Computed values

formula	symmetry	method	result
CoAl₃O₆	Ia3̄	r²SCAN	density 4.47 g/cm³; cohesive energy 6.02 eV/atom
Hf7Hg2H	I4/mmm	r²SCAN	density 13.79 g/cm³; energy above competing phases 130 meV/atom; cohesive energy 4.84 eV/atom; states at Fermi level 0.90 per eV per atom